Calculated properties

- HfTi2Ga4 in Immm, at 16 GPa: DFT-LDA DOS within ~0.2 eV of E_F 0.412 states/eV per atom
- Na2PdO3 in C2/m: LDA+U volume per atom 10.6 Å^3/atom
- Pb2BiNbO6 in C2/m: M06-SX calculated bandgap 2.89 eV
- ZnHg3Te4 in Amm2: r2SCAN meta-GGA D_calc 7.248 g cm⁻³, avg. NN distance r_NN 2.753 Å, lattice parameter a 4.563 Å, b-axis lattice constant 9.136 Å, unit cell dimension c 12.94 Å, mean distance d_avg of the 4 nearest atoms from the Zn site 2.698 Å
- Y3Ni in Cmcm: N12 volume per atom 25.8 Å^3/atom
- GaAlP2 in P3m1, +2% biaxial strain in the (0001) plane: PET-MAD-S 1.6 (machine-learned potential) volume per atom 21.1 Å^3/atom
- Ca2PbI6 in P-31m: PET-OMat-S+D3(BJ) (machine-learned potential) (remark: without LO-TO splitting) ω_max(Γ) 189 cm-1
- CrCoPt6 in P4mm, -2% biaxial strain in the (001) plane: PET-OMat-S (machine-learned potential) volume per atom 14.5 Å^3/atom
- CsMg4SbAs2 in P4/mmm: r2SCAN meta-GGA elastic-constant Debye temperature T_D 233.7 K
- Na5HF4 in C2/m, +0.5% biaxial strain in the (010) plane: HSE06+BSE E_b (lowest direct exciton) 1.909 eV, E_X (lowest bright state) 4.715 eV, RI at 589 nm (incl. excitons) 1.524
- Li2AgAsI6 in R-3: MACE-MPA-0 (machine-learned potential) minimum optical phonon frequency ω_min at the Γ point (imaginary modes negative) 25.28 cm-1
- VCoSi in Pnma, +2% biaxial strain in the (010) plane: GGA-PBEsol DOS within ~0.4 eV of E_F 0.751 states/eV per atom, E_strain 8.387 meV/atom, avg. in-plane stress (+ = tension) 5.587 GPa
- Cs2Cd2AsBi in P4mm: PET-OMAD-S (machine-learned potential) elastic stiffness constant C44 10.65 GPa, Hill-averaged Poisson ratio 0.234, longitudinal sound velocity v_l (polycrystalline) 2.345 km s⁻¹, aggregate shear-wave velocity V_S 1.381 km s⁻¹, elastic-constant Debye temperature T_D 141.0 K
- CdS in P63mc: PBEsol+D3 calculated direct band gap 1.096 eV; vs experiment: CdS (zincblende, F-43m): band gap 2.4 eV (300 K, direct)
- C6I2N4Te2 in P21/c, at 6 GPa: HSE06+D3(BJ) calculated bandgap 0.00 eV
- BaTaIrO6 in P312: MACE-MPA-0 (machine-learned potential) minimum optical phonon frequency ω_min at the Γ point (imaginary modes negative) 73.16 cm-1
- CaGa2SSe3 in P1: HSE06 hybrid DFT calculated bandgap 3.51 eV
- HfZrZn12In2 in I4/mmm, on the lattice of HfZrPd12In2: GGA-PBEsol K_0 109 GPa
- Li3LuAs2 in P-3m1: HSE06 hybrid DFT E_f -1.11 eV per atom
- SnSi4C5 in R3m: GGA-PBEsol minimum optical phonon frequency ω_min at the Γ point (imaginary modes negative) 100.7 cm-1
- TaNbPd4 in Cmmm: MACE-MPA-0 (machine-learned potential) volume per atom 16.3 Å^3/atom
- 3R-Lu2CCl2, at 3 GPa: HSE06+D3 relative volume variation -6.874 %
- LiMn2Rh3 in P4/mmm: GGA-PBEsol net magnetic moment μ 1.13 Bohr magnetons per atom
- Cs2Au2HfSe4 in C222, on the lattice of Cs2Ag2HfSe4: r2SCAN meta-GGA K_0 23 GPa